DFT-r2SCAN predicts that CrV2O4 (P1) has a volume of 10.2 Å³ per atom.
DFT-r2SCAN gives CoCr3N4 (P4/mmm) a net magnetic moment of 0.00 μB per atom.
DFT-r2SCAN gives monoclinic NbP2 (niobium diphosphide) (C2/m, monoclinic) a formation energy of -0.77 eV per atom.
DFT-r2SCAN gives the (10-10) surface of Co5Si (P63/mmc) a surface energy of 1.95 J/m².
DFT-r2SCAN predicts that monoclinic ordered HfGa0.5Al0.5(11-2) (C2/m, monoclinic) has a work function of 4.64 eV.
DFT-r2SCAN gives tetragonal KNi2Si2F (I4/mmm, tetragonal) a volume of 16.3 Å³ per atom.
HSE06+D3 predicts that InI (Cmcm) has a theoretical least direct gap of 1.45 eV, a theoretical band gap with spin-orbit coupling of 1.26 eV and a density of 5.82 g/cm³. In experiments on it, the density is 5.31 g/cm³ (orthorhombic, 298 K).
DFT-HSE06 predicts that monoclinic BaCa11Si4Se10 (P21/m, monoclinic) has a theoretical least direct gap of 1.21 eV and a theoretical band gap with spin-orbit coupling of 1.21 eV.